Simulation summary

| Formula | Symmetry | Case | Functional | Remark | Result |
|---|---|---|---|---|---|
| Ag2In | - | (101) film, about 8 Å thick ({610} on the underlying cubic axes), with Sn for the outermost In | WC | doubtful | DOS within ~0.2 eV of E_F 0.364 states/eV per atom |
| CuGe₂SrZn | P4/nmm, tetragonal | (100) facet, 8.6 Å thin film | HSE06 | - | calculated bandgap 0.0 eV |
| ordered Hf₀.₅Ti₀.₅TaO₄ | Cm, monoclinic | P_O defect (site 4 of 8), 1 in every 24 substituted | optB88-vdW | - | DOS within ~0.4 eV of E_F 0.226 states/eV per atom |
| IrScTi | P31m, trigonal | Mn_Ti defect, 1 in every 9 substituted | BEEF-vdW | - | DOS within ~0.4 eV of E_F 1.066 states/eV per atom; spin polarization ratio near the Fermi energy -3.00 %; net μ_spin per cell 1.964 Bohr magnetons; largest single-site spin moment (m_max) 3.359 Bohr magnetons |
| BiCuO₂ | C2/m, monoclinic | - | PBEsol | - | mean atomic volume 17 Å³ per atom |
| Pd | Fm-3m | (111) surface, 8.9 Å film | r²SCAN | - | DOS within ~0.2 eV of E_F 2.285 states/eV per atom |
| O₇Si₃Zn | Cc, monoclinic | - | r2SCAN+D3(BJ) | - | calculated width of the largest electronic gap close to E_F 4.995 eV; calculated HOMO-LUMO gap 4.995 eV |
| Ir₃La₂Ru | P6₃/mmc, hexagonal | (101̄0) facet, 14.1 Å thin film | BLYP | - | vacuum work function 1.7 eV |